Computed values

compound	space group	system	method	remark	result
amorphous In-Ga-O with In:Ga = 2:1	-	In atom (bonded to 5 O; to 6 O without the defect; 2.61 Å from the defect) at an O vacancy holding two H (charge +2; as one H on metal and a hydroxyl; the missing O was bonded to 1 In and 2 Ga; nearest metals Ga at 1.8 Å, Ga at 2.0 Å, In at 2.6 Å, In at 3.3 Å and In at 3.3 Å)	DFT (r2SCAN)	not checked against measurements; a learned potential made the glass; includes a lasting rearrangement of the glass; without the cell's charged background, about 0.2 eV higher per unit of positive charge; with the core hole its sign may differ	ΔEB(In 1s, initial state) with respect to the pristine-film In average 0.51 eV; change in the atom's initial-state In 1s binding energy on introducing the defect 0.15 eV
As diffusion along the Σ11 (113)[1-10] symmetric tilt grain boundary in fcc Rh	-	-	DFT (r2SCAN)	this method missed its lab check	activation energy for diffusion along [1-10] (including any defect formation energy) 2.41 eV; activation energy for diffusion along [33-2] (including any defect formation energy) 2.70 eV; activation energy difference relative to bulk diffusion, along the easiest direction -0.32 eV; lowest grain-boundary diffusion activation energy relative to bulk, including the segregation energy -0.81 eV
TiN	Fm-3m	ordered alloy with Zr on 1 of 8 Ti sites, neutral Ti7ZrN8 cell of symmetry Fm-3m, in tension along [100], other stresses relaxed	DFT (r2SCAN)	-	interatomic distance of the most elongated Ti-N neighbor pair at 0% strain in tension 2.089 Å; interatomic distance of the most elongated Ti-N neighbor pair at 1% strain in tension 2.112 Å; interatomic distance of the most elongated Ti-N neighbor pair at 2.5% strain in tension 2.148 Å; interatomic distance of the most elongated Ti-N neighbor pair at 5% strain in tension 2.209 Å; interatomic distance of the most elongated Ti-N neighbor pair at 7.5% strain in tension 2.272 Å; interatomic distance of the most elongated Ti-N neighbor pair at 10% strain in tension 2.336 Å
Mg-W co-doped wurtzite GaN with 12.5% Mg and 4.17% W on the cation sites	-	stress-free, one quasi-random Ga40Mg6W2N48 cell	hybrid DFT (HSE06)	not checked against measurements	static dielectric constant perpendicular to c at fixed strain 10.11; ε33^S (static) 11.86
In/Pt(100) (single adatom)	-	-	transition-state theory on r²SCAN+rVV10	this method missed its lab check on barriers; the prefactor is assumed, and may be tenfold off	site-exchange rate per path with a top-layer atom, 25 °C 37 s⁻¹; site-exchange rate per path with a top-layer atom, 100 °C 6100 s⁻¹; site-exchange rate per path with a top-layer atom, 250 °C 2.1e+06 s⁻¹; site-exchange rate per path with a top-layer atom, 400 °C 5.4e+07 s⁻¹
clean GaP(110)	-	reaction Zn (adatom) + Ga (top layer) → Zn (top layer) + Ga (adatom) (an adatom's exchange into the top layer), 1.25 nm² cell	ωB97M-V//r²SCAN+rVV10	not checked against measurements	reverse barrier 1.35 eV
interstitial H in amorphous In-Ga-Zn-O with an In:Ga:Zn atomic ratio of 2:1:1	-	mean over samples	DD-PBE0 + transition-state theory with r²SCAN prefactors	a learned potential made the glass; the activation energy is too high, to judge by measurements	log10 diffusion coefficient (cm²/s) of the defect with charge +1 at T = 100 °C -18.3; log10 diffusion coefficient (cm²/s) of the defect with charge +1 at T = 200 °C -14.7
an O vacancy with added H near the interface of amorphous Al2O3 on amorphous In3GaZn2O8	-	5.2 Å into the amorphous Al2O3 from interface 1	DFT (r2SCAN)	one site in one model; the defect moves or rebonds away from this site; a lower state of another sort isn't counted; a lower structure may be missing; the passivant doesn't stay bonded at the defect; includes a wider rearrangement of the stack; not checked against measurements	binding energy of H relative to interstitial H at 5.8 Å into the amorphous Al2O3, positive for bound, EF at the a-In3GaZn2O8 VBM 0.56 eV; H binding energy relative to interstitial H 5.8 Å into a-Al2O3, positive if bound, EF at the CBM of a-In3GaZn2O8 0.56 eV